| crystal | space group | theory | remark | result |
|---|---|---|---|---|
| half-Heusler NiMnSb | - | r2SCAN+DMFT at 600 K with a fixed double counting, paramagnetic, with an assumed rate for phonons | - | electrical resistivity at 600 K from dynamical mean-field theory 195 micro-ohm cm; Seebeck coefficient S of the paramagnetic phase at T = 600 K from DMFT 15 μV K⁻¹ |
| CoFeB<sub>2</sub> | P2<sub>1</sub>/m, #11 | r2SCAN+DMFT at 600 K with a fixed double counting, paramagnetic, with an assumed rate for phonons | with mostly assumed scattering | electrical resistivity at 600 K from dynamical mean-field theory 121 micro-ohm cm |
| Ga<sub>4</sub>Ni<sub>9</sub>Mn<sub>3</sub> | Pm-3m, #221 | r2SCAN+DMFT at 600 K with a fixed double counting, paramagnetic, with an assumed rate for phonons | - | electrical resistivity at 600 K from dynamical mean-field theory 71 micro-ohm cm; Seebeck coefficient S of the paramagnetic phase at T = 600 K from DMFT -5 μV K⁻¹ |
| Ru<sub>8</sub>Fe | I4/mmm, #139 | r2SCAN+DMFT at 600 K with a fixed double counting, paramagnetic, with an assumed rate for phonons | with mostly assumed scattering | electrical resistivity at 600 K from dynamical mean-field theory 13 micro-ohm cm; DFT+DMFT thermopower S(600 K) 1.2 μV K⁻¹ |
| antiperovskite NiMn<sub>3</sub>N | - | r2SCAN+DMFT at 600 K with a fixed double counting, paramagnetic, with an assumed rate for phonons | - | electrical resistivity at 600 K from dynamical mean-field theory 190 micro-ohm cm; DFT+DMFT thermopower S(600 K) 1.5 μV K⁻¹ |
| Al<sub>6</sub>Fe<sub>5</sub>Mn | Cmmm, #65 | r2SCAN+DMFT at 600 K with a fixed double counting, paramagnetic, with an assumed rate for phonons | - | electrical resistivity at 600 K from dynamical mean-field theory 103 micro-ohm cm; Seebeck coefficient S of the paramagnetic phase at T = 600 K from DMFT -3 μV K⁻¹ |
| Fe<sub>13</sub>Re<sub>3</sub> | Amm2, #38 | r2SCAN+DMFT at 600 K with a fixed double counting, paramagnetic, with an assumed rate for phonons | - | electrical resistivity at 600 K from dynamical mean-field theory 68 micro-ohm cm; DFT+DMFT thermopower S(600 K) 3 μV K⁻¹ |
| Ir<sub>8</sub>Fe | I4/mmm, #139 | r2SCAN+DMFT at 600 K with a fixed double counting, paramagnetic, with an assumed rate for phonons | with mostly assumed scattering | electrical resistivity at 600 K from dynamical mean-field theory 10 micro-ohm cm; DFT+DMFT thermopower S(600 K) 5.9 μV K⁻¹ |